Q: What does DFT (r2SCAN) give for a regular O atom near the interface of Al2O3 on cation-terminated In0.5Ga0.5As(001) (0.6 Å into the amorphous Al2O3 from interface 1, the upper cation-terminated (001) face of In0.5Ga0.5As against Al2O3, total charge +1, reaction: H in a bond of the channel → H on the interface's O) (remark: one path at one site in one model; the bonds that change differ from those named; not checked against measurements)?
A: The forward barrier is 0.08 eV, the reverse barrier is 0.87 eV and the reaction energy (final less initial state) is -0.79 eV.

Q: What does HISS give for a Ge_2Si≡Ge• centre near the interface of SiO2 on relaxed Si0.25Ge0.75(001) (0.5 Å into the Si0.25Ge0.75 from interface 2, total charge 0, reaction: Ge• + HF → Ge-F + H) (remark: one path at one site in one model; a route with other bond changes is lower; not checked against measurements)?
A: The forward barrier is 2.14 eV and the reverse barrier is 0.70 eV.